Calculated properties

r2SCAN+D3(BJ) run on hexagonal PtTiSc in P-62m finished: formation energy = -0.9 eV/atom
N12 run on (100)-oriented orthorhombic NiTaGe surface in Pnma, 12.4 Å thick film finished: density of states within about 0.2 eV of the Fermi level = 0.844 states/eV per atom
MACE-MPA-0 (machine-learned potential) run on Sr2CuO3 in Immm finished: formation energy = -2.2 eV/atom
PBEsol+DMFT run on Co6SiGe2 in P-62m, Al substituting for Ge, 1 in 6 finished: largest lasting moment of a d shell in the paramagnet = 0.539 μB, largest instantaneous moment of a d shell = 1.475 μB